Calculated properties

Q: What does LAK on r2SCAN geometries give for an O atom (bonded to 2 In and 1 Zn; 3.35 Å from the defect) at interstitial H (charge -1; as H on metal; nearest metals Zn at 1.7 Å, In at 1.8 Å, In at 3.1 Å, Zn at 3.1 Å and In at 3.3 Å) in non-crystalline In-Zn oxide of metal composition In:Zn = 1:1 (remark: such values missed their lab check; a learned potential made the glass; usually not the lowest form at this charge; includes a lasting rearrangement of the glass)?
A: The quadrupole coupling C_Q of ¹⁷O is 4.50 MHz.

Task: estimate the LAK on r2SCAN geometries result for an O atom (bonded to 3 In and 1 Zn; 2.83 Å from the defect) at interstitial H (charge -1; as H on metal; nearest metals Zn at 1.8 Å, In at 1.8 Å, In at 2.8 Å, Ga at 2.9 Å and In at 3.0 Å) in non-crystalline In–Ga–Zn oxide with [In]:[Ga]:[Zn] = 4:1:1 (remark: such values missed their lab check; a learned potential made the glass; usually not the lowest form at this charge).
Answer: quadrupole coupling C_Q of ¹⁷O 2.08 MHz

Task: estimate the LAK on r2SCAN geometries result for an O atom (bonded to 2 In and 2 Zn; 2.81 Å from the defect) at interstitial H (charge +1; as a hydroxyl; nearest metals Zn at 2.4 Å, Zn at 2.6 Å, Zn at 2.6 Å, In at 2.7 Å and In at 2.8 Å) in non-crystalline In-Zn oxide of metal composition In:Zn = 1:2 (remark: such values missed their lab check; a learned potential made the glass).
Answer: quadrupole coupling C_Q of ¹⁷O 2.14 MHz

Q: What does HSE06 on r2SCAN geometries give for an O atom (bonded to 3 In and 1 Ga; to 2 In and 1 Ga without the defect; 3.58 Å from the defect) at interstitial H (charge -1; as H on metal; nearest metals Ga at 1.8 Å, In at 2.0 Å, Zn at 2.4 Å, In at 2.5 Å and Ga at 2.8 Å) in non-crystalline In–Ga–Zn oxide with [In]:[Ga]:[Zn] = 3:2:1 (remark: such values missed their lab check; a learned potential made the glass; usually not the lowest form at this charge; includes a lasting rearrangement of the glass)?
A: The quadrupole coupling C_Q of ¹⁷O is 3.83 MHz.

Q: What does HSE06 on r2SCAN geometries give for an O atom (bonded to 1 In and 3 Zn; 2.82 Å from the defect) at interstitial H (charge -1; as H on metal; nearest metals Zn at 1.7 Å, In at 1.9 Å, Ga at 2.9 Å, In at 3.1 Å and Ga at 3.5 Å) in a-InGaZnO4 (cooling rate 270 K/ps) (remark: such values missed their lab check; a learned potential made the glass; usually not the lowest form at this charge; includes a lasting rearrangement of the glass)?
A: The quadrupole coupling C_Q of ¹⁷O is -1.54 MHz.

Q: What does HSE06 on r2SCAN geometries give for an O atom (bonded to 1 In, 1 Ga and 1 Zn at 1.83 to 2.13 Å) in non-crystalline In–Ga–Zn oxide with [In]:[Ga]:[Zn] = 1:3:6 (pristine, quenched model 1) (remark: such values missed their lab check; a learned potential made the glass)?
A: The quadrupole coupling C_Q of ¹⁷O is 6.09 MHz.

Q: What does DFT (r2SCAN) give for an O atom (bonded to 2 In, 1 Ga and 1 Zn; to 1 In, 1 Ga and 2 Zn without the defect; 4.00 Å from the defect) at interstitial H (charge -1; as a hydroxyl; nearest metals Zn at 2.4 Å, Zn at 2.5 Å, Zn at 2.5 Å, Ga at 2.7 Å and In at 2.8 Å) in amorphous In-Ga-Zn oxide (In:Ga:Zn = 5:1:6) (remark: such values missed their lab check; a learned potential made the glass; it may ionize in a larger cell; metals trap two of the electrons, and in HSE06 such forms are almost never as stable as charge +1; includes a lasting rearrangement of the glass; the sign means little, as η is near 1)?
A: The quadrupole coupling C_Q of ¹⁷O is 3.40 MHz and the field-gradient asymmetry η is 0.93.

Q: What does HSE06 on r2SCAN geometries give for an O atom (bonded to 1 In and 3 Zn; 3.18 Å from the defect) at an O vacancy (charge +2; the missing O was bonded to 2 In and 2 Zn; nearest metals Zn at 2.0 Å, In at 2.4 Å, In at 2.4 Å, Zn at 3.0 Å and Ga at 3.4 Å) in amorphous In-Ga-Zn oxide (In:Ga:Zn = 1:1:2) (remark: such values missed their lab check; a learned potential made the glass; includes a lasting rearrangement of the glass)?
A: The quadrupole coupling C_Q of ¹⁷O is 2.45 MHz.